PBEsol gives GaB3N2P2 (P3m1) an atomic volume of 10.1 Å3/atom. r2SCAN gives ZrTiNb2Si4 (Pmm2) an atomic volume of 16.1 Å3/atom. PBEsol gives Zr2SiPb (Pmn21) (-1% uniaxial strain along [010]) a unit-cell edge length a of 3.975 Å, a unit-cell edge length b of 7.330 Å, a cell parameter along the c axis of 5.668 Å, a density of 8.402 g/cm³, an average distance from each atom to its closest neighbor of 2.746 Å and a shortest Si–neighbor distance in the first coordination shell of 2.705 Å. r2SCAN gives Ni2ReSn (Fm-3m) (on the lattice of Ni2MnSn) a calculated energy band gap of 0.00 eV. AM05 gives Hf2Ag (I4/mmm) (-1.5% biaxial strain in the (001) plane) (remark: doubtful: differences from other cells or methods may come from unequal k-meshes, smearings or other settings; without LO-TO splitting) a highest optical phonon frequency at Γ of 161 1/cm. PBEsol gives Ti2WMoSi4 (Pmm2) (+1.5% biaxial strain in the (001) plane) an atomic volume of 14.5 Å3/atom. rev-vdW-DF2 predicts that Nb2W2Se5Te3 (P3m1) (-0.5% biaxial strain in the (0001) plane) (remark: doubtful) has a DOS near EF (about ±0.4 eV) of 0.434 states/eV per atom. optB86b-vdW predicts that PdNiGeSi (Pm) (remark: doubtful: it includes the strain energy of another functional's geometry) has a formation enthalpy of -0.43 eV atom⁻¹. SCAN predicts that LuCuSn (P63mc) (-0.8% biaxial strain in the (10-10) plane) has a DOS near EF (about ±0.2 eV) of 0.138 states/eV per atom. PBEsol+U gives a sheet of CaH2O2 an ionization potential of 4.83 eV. r²SCAN+D4+SOC predicts that Hg3P2 (Ia-3) (remark: doubtful: it includes the strain energy of another functional's geometry) has a formation enthalpy of 0.17 eV atom⁻¹. rSCAN predicts that alpha′-Ag3In (remark: doubtful) has a DOS near EF (about ±0.2 eV) of 0.281 states/eV per atom.